Crystal; Space group; Method; Remark; Result
tetragonal Mg2ZnSe2Te; I-4m2; G0W0+BSE; -; BSE refractive index at 589 nm 2.476
SrHfSn2O6; F-43m; DFT-PBEsol; without LO-TO splitting; highest Γ-point phonon frequency 836 1/cm